Simulation summary

crystal & space group & case & method & remark & defect formation energy [eV] \\
\hline
La2SnGe2 & P4/mbm & neutral Sn-on-Ge antisite, 30-atom cell, from the pure elements & r²SCAN+D3(BJ)-ATM & doubtful: it includes the strain energy of another functional's geometry & 0.3 \\
BaMoO3 & R-3m & neutral Mo vacancy (site 1 of 2), 30-atom cell, from the pure elements & r2SCAN meta-GGA & - & -0.5 \\
rhombohedral ScCsS$_2$ & R3m & neutral sulfur-site vacancy (site 2 of 2), vs. pure elements, 28 atoms/cell & HSE06 hybrid DFT & doubtful: it includes the strain energy of another functional's geometry & 4.8 \\
monoclinic ordered MgBr$_{0.5}$I$_{1.5}$ & Pm & neutral iodine-site vacancy (site 1 of 3), vs. pure elements, 24 atoms/cell & MACE-MPA-0+D3(BJ) (machine-learned potential) & - & 2.7 \\
Ti4V2C3N3 & P3m1 & neutral C-on-N antisite (site 2 of 3), 48-atom cell, from the pure elements & PET-OMat-S (machine-learned potential) & - & 1.7 \\
monoclinic FeSrO$_2$Cl & C2/m & neutral oxygen-site vacancy (3-fold site), vs. pure elements, 30 atoms/cell & DFT (PBEsol) & not the ground state & 3.1 \\
hexagonal Sn$_3$Sc$_5$ & P6$_3$/mcm & neutral tin-site vacancy, supercell of 32 atoms, under tin-rich conditions & PET-MAD-S 1.6 (machine-learned potential) & - & 3.3 \\
LiH3O2 & C2/m & neutral H vacancy (site 2 of 2), 48-atom cell, from the pure elements & TM & doubtful: it includes the strain energy of another functional's geometry & 2.7 \\
triclinic Pb$_6$S$_2$Se$_3$Te & P$\bar{1}$ & neutral sulfur-site vacancy, vs. pure elements, 36 atoms/cell & DFT (PBEsol) & - & 2.2 \\
tetragonal PdTi$_2$Si$_2$ & P4/mbm & neutral palladium-on-titanium antisite defect, vs. pure elements, 30 atoms/cell & r2SCAN meta-GGA & - & 1.2 \\
tetragonal Cu$_4$LaAsP$_2$ & P4/nmm & neutral phosphorus-on-copper antisite defect, vs. pure elements, 32 atoms/cell & DFT (PBEsol) & - & 1.9 \\
tetragonal Rh$_{12}$Zr$_3$Sc & P4/mmm & neutral rhodium-site vacancy (site 3 of 5), vs. pure elements, 32 atoms/cell & DFT (PBEsol) & - & 2.3 \\